methylated a-SiO2 (SiOCH model) with 2.8 Si-CH3 and 1.4 OH per nm², reaction [C2H3O2]* + Ru(chd)(CO)3 → [C2H3O2]Ru(chd)(CO)2* + CO (Ru(chd)(CO)3 = tricarbonyl(1,3-cyclohexadiene)ruthenium) at a full inhibitor layer of acetic acid (bound by AcOH + OH* → C2H3O2* + H2O; 0.7 per nm²), 1.45 nm² slab cell, gas phase at 10 Pa by transition-state theory on rev-vdW-DF2//r²SCAN+rVV10 (remark: not checked against measurements; an unconfirmed saddle; one patch of a glass that a learned potential made; the slab may have a lower form; with estimated vibrations) → base-10 logarithm of the per-site net rate in s⁻¹ at 150 °C, assuming no competing reactions -17.7, base-10 logarithm of the per-site net rate in s⁻¹ at 250 °C, assuming no competing reactions -14.4, base-10 logarithm of the per-site net rate in s⁻¹ at 350 °C, assuming no competing reactions -12.1
(CH3)3CN* + O* → CH3C(CH2)(CH3)N* + OH* step on the (110) surface of Mo by harmonic transition-state theory on r²SCAN+rVV10//rev-vdW-DF2 (remark: the same calculation in rev-vdW-DF2 missed its lab check on barriers) → log10(kf/s⁻¹) at 200 °C, per site at unit coverages -3.9, log10(kf/s⁻¹) at 300 °C, per site at unit coverages -1.1, log10(kf/s⁻¹) at 400 °C, per site at unit coverages 0.8, log10 of the reverse rate constant in s⁻¹ at 300 °C, per site at unit coverages 6.6
gaseous SiCl2(OH), name: dichloro(hydroxo)silicon by ωB97M-V without VV10//ωB97X-D3(BJ) (remark: not checked against measurements) → rotationally averaged electronic polarisability in the static limit 8.99 Å3
hydroxylated α-Al2O3(0001), with 15.3 bridging OH per nm², band of the umbrella of CH3 bonded to Si (3 modes per cell) at the reacting site after the step O-H* + SiMe3Cl → O-SiMe3* + HCl, 1.4 nm² cell by PBEsol (remark: such values missed their lab check in r2SCAN+rVV10; the product may have lower forms) → intensity-weighted ⟨ν̃_harm⟩ 1186 cm⁻¹
transition state for the gas-phase addition reaction MoO2I2 + NH3 → Mo(NH2O)(OH)I2, triplet channel, reaction step 2 of 2 by ωB97X-D3(BJ) → H-N bond length (bond that breaks during the reaction) 1.17 Å, MBO of the H–N bond that breaks in the reaction 0.67, H–O separation for the bond created by the reaction 1.36 Å, MBO(H–O) for the bond formed during the reaction 0.33, N–O separation for the bond created by the reaction 1.40 Å, MBO(N–O) for the bond formed during the reaction 1.02
vacancy-compensated Be-doped Pca2₁ HfO2, Be on 6.25% of cation sites and vacancies on 3.12% of O sites, fully relaxed, single Hf30Be2O62 SQS by PBEsol (remark: not checked against measurements) → bulk modulus (Voigt–Reuss–Hill average) 198 GPa, shear modulus G (VRH) 93 GPa
GaAl7N8 (space group Cm), Co on Ga's site, an ordered alloy by r²SCAN with HSE06 band edges (remark: less sure for a partly filled d or f shell; the host's gap may be too narrow; this method missed its lab check) → charge-state transition level (2+/1+) referenced to the VBM 0.47 eV, charge-state transition level (2+/1+) under the CBM 4.76 eV, charge-state transition level (1+/0) referenced to the VBM 1.12 eV, charge-state transition level (1+/0) under the CBM 4.11 eV, charge-state transition level (0/1-) referenced to the VBM 2.43 eV, charge-state transition level (0/1-) under the CBM 2.80 eV
silicon-I, Si(i) defect, charge +1, spin 1/2, about C3v symmetry, nucleus: Si with 4 Si at 2.35 to 2.37 Å, 4.49 Å from the atom with the most spin, mean of 3 alike by HSE06 (remark: this charge is never the stable one; the isotropic part lacks core polarization) → ²⁹Si A-tensor principal component of least magnitude -57.4 MHz, intermediate-magnitude principal value of the ²⁹Si hyperfine tensor -57.6 MHz, silicon-29 hyperfine interaction along the principal axis of strongest coupling -64.8 MHz
bixbyite indium(III) oxide, V(In) defect, at the In site with 6 O neighbors (average distance 2.19 Å), spin moment 0 μB in the -1 charge state and 1 μB in the -2 charge state, with the -1 charge state in a metastable structure by r²SCAN (remark: one charge is never the lowest (negative U); a lower electronic state was found; less sure for a partly filled level; the host also self-traps holes; such energies were too low in their lab check) → vertical optical emission energy, defect to valence band, charge -2 before capture 0.11 eV, vertical optical ionization energy, hole to the valence band, initial charge state -1 0.76 eV
gas-phase ion-pair formation e⁻ + ZnCl(NMe2) → ZnCl⁻ + NMe2⁺ + e⁻ by B2GP-PLYP-D3(BJ)//ωB97X-D3(BJ) (remark: not checked against measurements; a ground state's spin is unsure; the ion is taken intact, though it has a lower isomer) → thermodynamic energy threshold E_thr at 0 K 9.56 eV
CO2* → CO* + O* on Al/Ir-terminated IrAl(110) by RPBE//rev-vdW-DF2 → energy of the activated complex relative to the reactant in the gas phase 0.50 eV
a-InZnO (In:Zn = 1:1), O atom (bonded to 2 In and 2 Zn; to 2 In and 3 Zn without the defect; 3.43 Å from the defect) at interstitial H (charge +1; as a hydroxyl; nearest metals Zn at 2.4 Å, Zn at 2.6 Å, In at 2.6 Å, In at 2.8 Å and In at 3.0 Å) by r²SCAN (remark: such values missed their lab check; a learned potential made the glass) → electric quadrupole coupling constant C_Q of the O-17 nucleus -3.40 MHz, EFG tensor asymmetry 0.71
amorphous In-Ga-Zn oxide (In:Ga:Zn = 2:1:1), O atom (neighbours Ga at 1.91 Å (which has 4 O), Zn at 1.96 Å (4 O), In at 2.24 Å (6 O), In at 2.33 Å (6 O); 2.3 Å from the defect) at an O vacancy (charge +2; the missing O was bonded to 1 In and 2 Ga; nearest metals In at 2.0 Å, Ga at 2.6 Å, Ga at 2.7 Å, Zn at 3.1 Å and Zn at 3.3 Å) by r²SCAN ΔSCF (remark: not checked against measurements; a learned potential made the glass; without the cell's charged background, about 0.2 eV higher per unit of positive charge) → O 1s core-level shift (CLS) from the mean O binding energy in the pristine film 0.50 eV
elementary step *Ir(acac)2 → *Ir(acac) + *acac on the Ir(111) facet, acac: acetylacetonate by harmonic transition-state theory on rev-vdW-DF2 (remark: this method missed its lab check on barriers; the barrier may be too low, as DFT didn't follow the whole path; DFT didn't follow the whole path; the saddle is mainly another motion than the bond's breaking) → base-10 logarithm of the forward reaction rate constant in s⁻¹ at 200 °C 5.5, base-10 logarithm of the forward reaction rate constant in s⁻¹ at 300 °C 7.2, base-10 logarithm of the forward reaction rate constant in s⁻¹ at 400 °C 8.4, log10 of the reverse rate constant in s⁻¹ at 300 °C, per site at unit coverages 5.0
gas-phase dissociative electron attachment e⁻ + ZrCpF2 → ZrCpF⁻ + F by r²SCAN-D4//ωB97X-D3(BJ) (remark: not checked against measurements; a ground state's spin is unsure) → thermodynamic energy threshold E_thr at 0 K 5.99 eV
ClF3 on the bare (010) surface of orthorhombic NiSi (Pnma, b the shortest lattice parameter), coverage 0.89 per nm², reacted: split into Cl (on Si) and 3 × F (on Si), 3 Cl-F bonds opened by r²SCAN+rVV10 (remark: the thin slab distorts; the surface is metastable, as it has a lower form) → nonlocal dispersion component of E_ads -0.25 eV